amorphous InGaZnO4 with 6.9 OH per nm², reaction [C6H6N]* + HfCl4 → Cl* + [C6H6N]HfCl3 at a full inhibitor layer of aniline (bound by aniline + OH* → C6H6N* + H2O; 4.3 per nm²), 1.16 nm² cell by optB88-vdW//r2SCAN+rVV10 (remark: not checked against measurements; one patch of a glass that a learned potential made; the slab has a lower form) => energy of the transition state with respect to the separated reactants 0.47 eV, reaction barrier from the adsorbed state 1.14 eV, reaction energy with the products still adsorbed, referenced to the separated reactants 0.28 eV, ΔE, separated reactants → separated products 0.45 eV
a-InGaZnO (In:Ga:Zn = 1:2:1), Ga atom (bonded to 4 O; 3.92 Å from the defect) at interstitial H (charge -1; as a hydroxyl; nearest metals Ga at 2.3 Å, In at 2.4 Å, Ga at 2.6 Å, Zn at 2.6 Å and In at 2.6 Å) by r2SCAN meta-GGA (remark: not checked against measurements; a learned potential made the glass; metals trap two of the electrons, and in HSE06 such forms are almost never as stable as charge +1; includes a lasting rearrangement of the glass; without the cell's charged background, about 0.2 eV higher per unit of positive charge; with the core hole its sign may differ) => initial-state Ga 1s binding energy relative to the average for gallium in the defect-free film -0.06 eV, Ga 1s BE shift (initial state only, same atom, defective minus pristine) 0.05 eV
alpha-quartz silicon dioxide (P3221), complex formed by P at the Si position and an O-site vacancy (P_Si–V_O), charge 0, spin 1/2, about C1 symmetry, nucleus: O with 2 Si at 1.62 to 1.64 Å, 1.64 Å from the atom with the most spin by r2SCAN on HSE06 geometries (remark: in a test radical the isotropic part was over 25% off the all-electron value) => ¹⁷O isotropic hyperfine coupling constant -41.4 MHz, b(¹⁷O) in A∥ = a + 2b -3.18 MHz
atomic O on the bare rutile TiO2(110) surface, adsorbate loading of 0.87 per nm² by r2SCAN+rVV10 (remark: not checked against measurements; depends on the slab's thickness) => adsorption energy (negative if bound) -1.99 eV, adsorption energy relative to ½ O2 0.84 eV
bixbyite In2O3 (Ia-3), B on In's site, C2-symmetric In site, neutral, B relaxed off the site, like an interstitial beside a vacancy by r2SCAN + T-matrix and Boltzmann transport (remark: this method missed its lab check) => defect concentration for a 10% reduction in lattice thermal conductivity at 300 K 1.7e+19 cm^-3, defect concentration for a 50% reduction in lattice thermal conductivity at 300 K 3.1e+20 cm^-3
amorphous Si3N4 with 4.3 NH2 and 4.3 NH per nm², etch step (*N)2SiF2 + HF(g) → (*N)SiF3 + *NH (HF breaking the Si-N back bond, with a neighbouring group of the surface as the proton's relay; once the site has reacted with 1 HF), at the Si that starts bonded to F at 1.59, F at 1.61, N at 1.73 and N at 1.75 Å, whose 1.73 Å bond breaks, 1.16 nm² cell by transition-state theory on RPBE//r2SCAN+rVV10 (remark: r2SCAN+rVV10 missed its lab check on barriers; its edge-sharing tetrahedra may be unusually reactive; one patch of a glass that a learned potential made; one site of one small amorphous model; the surface is metastable, as it has a lower form) => base-10 logarithm of the reaction rate in s⁻¹ per unoccupied site, starting from the gaseous reactant at 1 Torr and 25 °C -29.1, base-10 logarithm of the reaction rate in s⁻¹ per unoccupied site, starting from the gaseous reactant at 1 Torr and 250 °C -15.8, base-10 logarithm of the reaction rate in s⁻¹ per unoccupied site, starting from the gaseous reactant at 1 Torr and 600 °C -8.6, log₁₀[k(25 °C)/s⁻¹] for reaction from the adsorbed complex -25.0, log₁₀[k(250 °C)/s⁻¹] for reaction from the adsorbed complex -9.2, log₁₀[k(600 °C)/s⁻¹] for reaction from the adsorbed complex -0.8
adsorbed TiBr4 on bare Co(0001), intact molecule, surface coverage 1.19 nm^-2 by r2SCAN+rVV10 (remark: this method missed its lab check) => adsorption energy (negative if bound) -3.35 eV
gas-phase ion-pair formation e⁻ + RhCp(CO)(py) → Rh(CO)(py)⁺ + Cp⁻ + e⁻, py: pyridine by r2SCAN-D4//ωB97X-D3(BJ) (remark: not checked against measurements; a ground state's spin is unsure) => thermochemical onset at 0 K 8.01 eV